DFT results

Within r2SCAN with HSE06 band edges, the Zr_Sc defect in Ga1 O6 Sc3 (space group R-3) (remark: further charges may be stable) is found to have a unpaired electrons (charge +1) of 0.00 and a unpaired electrons (charge 0) of 1.
Within hybrid DFT (HSE06), a (001)-oriented Al2 B3 H1 O8 surface (space group Pnma) (O termination above 2 Al, from the bulk band edges) is found to have an ionization energy of 8.7 eV.
Within r2SCAN+rVV10, a (10-13)-oriented In1 Se3 Si1 surface (space group P-31m) (Se termination above Se, a half layer of Si, Se, In, Se and Se) is found to have a tensile surface stress averaged over directions of 0.2 N/m.
Within r2SCAN+rVV10, the (001) face of VMoO5 (vanadyl molybdate) (space group P4/n) (O termination above V and 4 O) is found to have a moment within spheres of topmost atoms (V) of 0.59 μB.
The O_i defect in BiTaO4 (bismuth tantalate) (space group Pnna) was studied in r2SCAN with HSE06 band edges, where its zero phonon line (hole capture at charge -1) equals 2.51 eV and its relaxation energy (hole capture at charge -1) equals 1.92 eV.
Within hybrid DFT (HSE06), O on Sb's site in ZrRhSb (space group F-43m) (remark: further charges may be stable) is found to have a transition level above valence band (0/-1) of 0.69 eV, a transition level below conduction band (0/-1) of 0.84 eV, a transition level above valence band (-1/-2) of 0.95 eV, a transition level below conduction band (-1/-2) of 0.59 eV, a transition level above valence band (-2/-3) of 1.22 eV and a transition level below conduction band (-2/-3) of 0.32 eV.
A hole trapped by its own lattice distortion in monoclinic strontium orthosilicate was studied in DFT (r2SCAN), where its trapping energy equals 1.06 eV, its level above valence band equals 2.66 eV and its distortion energy equals 1.60 eV.
Within DFT (r2SCAN), a (101)-oriented C4 Sc3 surface (space group P4/mnc) (ScC termination above C (out of ScC) and C and, on the other side, Sc (out of ScC) termination above C) is found to have a mean surface energy of 1.67 J/m² and a mean tensile surface stress averaged over directions of 0.4 N/m.
Within DFT (r2SCAN), a (110)-oriented Nb5 Zr1 surface (space group Cmmm) (a half layer of Zr termination above Nb) is found to have a work function of 3.7 eV.
a (10-11)-oriented Ba1 H3 Na1 Pd1 surface (space group P63/mmc) (a half layer of Na termination above BaH, from the bulk band edges) was studied in DFT (r2SCAN), where its electron affinity equals 0.8 eV.
a (010)-oriented Al1 C1 Y1 surface (space group Cmcm) (Al termination above YC) was studied in r2SCAN+rVV10, where its work function equals 4.7 eV.
Within DD-RSH-CAM, the V_O defect in As2 Ba1 O8 Sr2 (space group R-3m) (18h position, fractional coordinates 0.16, 0.84, 0.56) (remark: further charges may be stable; The perfect crystal gains by a distortion that a defect or a carrier set off in another calculation, so it is probably unstable at 0 K, and these numbers are for the undistorted form) is found to have a transition level above valence band (+2/0) of 4.08 eV and a transition level below conduction band (+2/0) of 4.08 eV.
Within r2SCAN+U, a (01-11)-oriented Ba1 Co1 O2 surface (space group P3121) (a half layer of O termination above a half layer of Ba, a half layer of O and Co) is found to have a surface energy of 0.8 J/m2.
The (021) face of Ca2Ta2O7 (calcium pyrotantalate) (space group C2/m) (O termination above O) was studied in DFT (r2SCAN), where its outer atoms move out from slab middle (O) equals -0.22 Å.
Si vacancy in AgAlSiSe4 (space group I-4) (in the growth that favours it most) was studied in r2SCAN+rVV10 with HSE06 band edges (remark: further charges may be stable), where its formation energy with Fermi level at valence band top (charge +3) equals 1.78 eV, its formation energy with Fermi level at valence band top (charge +2) equals 1.04 eV, its formation energy with Fermi level at valence band top (charge +1) equals 1.78 eV, its formation energy with Fermi level at valence band top (charge 0) equals 2.54 eV, its formation energy with Fermi level at valence band top (charge -1) equals 3.76 eV and its formation energy with Fermi level at valence band top (charge -2) equals 5.50 eV.
Within hybrid DFT (HSE06), the (Ti_Hf–N_i) defect complex in monoclinic hafnium oxide (remark: Ti_Hf–N_i(-3) can rearrange into a lower defect; Ti_Hf–N_i can rearrange into a lower defect) is found to have a transition level above valence band (-1/-3) of 3.59 eV and a transition level below conduction band (-1/-3) of 2.09 eV.
The Sn_Bi defect in trirutile magnesium bismuthate was studied in r2SCAN with HSE06 band edges (remark: further charges may be stable), where its unpaired electrons (charge 0) equals 1 and its unpaired electrons (charge -1) equals 0.00.
Cl6 Li2 Mo1 (space group R-3) was studied in r2SCAN+U+rVV10, where its exfoliation energy equals 12.4 meV/Å², its exfoliation energy equals 46 meV/atom, its layer ionisation energy equals 7.64 eV and its layer electron affinity equals 6.45 eV.
a (010)-oriented Cr1 O8 P2 Sb1 surface (space group P21/m) (2 O termination above CrSbP2O4) was studied in r2SCAN+U, where its moment within spheres of topmost atoms (Cr) equals 2.37 μB.
Within DFT (r2SCAN), a disordered solid solution of Al0.746Pt0.254 (space group Fm-3m) is found to have a mean nearest neighbour distances (Al–Al) of 2.82 Å, a mean nearest neighbour distances (Al–Pt) of 2.71 Å and a mean nearest neighbour distances (Pt–Pt) of 2.97 Å.
The (110) surface of Pa3Sb4 (space group I-43d) (ending in Pa over Sb) was studied in r2SCAN+rVV10, where its work function equals 3.1 eV.
a (001)-oriented Bi2 O6 Ru1 surface (space group C2/m) (Bi termination above O, from the bulk band edges) was studied in DFT (r2SCAN), where its electron affinity equals 4.4 eV.
The Se_P defect in Ca1 Ga2 P2 (space group P63/mmc) (optimal growth conditions for forming the defect) was studied in r2SCAN with HSE06 band edges (remark: further charges may be stable), where its formation energy with Fermi level in mid gap equals 1.96 eV.
Within DFT (r2SCAN), the neutral V_Pd defect in Ni1 Pd3 Si4 (space group P21/m) (2e (0.01, 0.25, 0.66), Pd-rich environment) is found to have a unrelaxed formation energy of 2.55 eV and a change of net moment of 0.0 μB.